## otherwise H-covered Si(001)-2×1 with rebonded SB steps, reaction Si2H6(g) → Si2H5* + H* (dissociative adsorption) at the two atoms of the upper terrace's last dimer (bare Si and bare Si), 4.73 nm² cell
transition-state theory on HSE06-D3(BJ)//r²SCAN+rVV10 with a ωB97M-V cluster correction results
remark: r2SCAN+rVV10 missed its lab check on barriers; a bare dimer is flat rather than buckled in some state
log10 of the rate of crossing the barrier in s⁻¹ (from the gas at 1 Torr, per free site, 400 °C): 3.0
log10 of the rate of crossing the barrier in s⁻¹ (from the gas at 1 Torr, per free site, 600 °C): 2.7
log10 of the rate of crossing the barrier in s⁻¹ (from the gas at 1 Torr, per free site, 800 °C): 2.5
log10 of the rate of crossing the barrier in s⁻¹ (from the gas at 1 Torr, per free site, 1000 °C): 2.5

## α-quartz SiO2(0001) with 9.7 F per nm², etch step (*O)2SiF2 + ClF3(g) → (*O)SiF3 + *OClF2 (ClF3 breaking the Si-O back bond), surface area of 1.44 nm² per cell
transition-state theory on HSE06-D3(BJ)//r²SCAN+rVV10 results
remark: r2SCAN+rVV10 missed its lab check on barriers; a lower path may exist
log10 of the rate of crossing the barrier in s⁻¹ (from the gas at 1 Torr, per free site, 25 °C): -24.9
log10 of the rate of crossing the barrier in s⁻¹ (from the gas at 1 Torr, per free site, 250 °C): -14.3
log10 of the rate of crossing the barrier in s⁻¹ (from the gas at 1 Torr, per free site, 600 °C): -8.5
log10 of the rate constant of crossing the barrier in s⁻¹ (from the adsorbed state, 25 °C): -16.9
log10 of the rate constant of crossing the barrier in s⁻¹ (from the adsorbed state, 250 °C): -5.3

## H-terminated Si(001)-(2×1), reaction SiHCl3(g) + H* → SiHCl2* + HCl(g) (exchange with a surface group; the two bonds swap partners) at a surface Ge atom next to Ge, A = 2.36 nm² per surface cell
transition-state theory on HSE06-D3(BJ)//r²SCAN+rVV10 results
remark: not checked against measurements
log10 of the rate of crossing the barrier in s⁻¹ (from the gas at 1 Torr, per free site, 400 °C): -8.2
log10 of the rate of crossing the barrier in s⁻¹ (from the gas at 1 Torr, per free site, 600 °C): -5.8
log10 of the rate of crossing the barrier in s⁻¹ (from the gas at 1 Torr, per free site, 800 °C): -4.2
log10 of the rate of crossing the barrier in s⁻¹ (from the gas at 1 Torr, per free site, 1000 °C): -3.0
log10 of the rate constant of crossing the barrier in s⁻¹ (from the adsorbed state, 400 °C): -0.3
log10 of the rate constant of crossing the barrier in s⁻¹ (from the adsorbed state, 600 °C): 2.7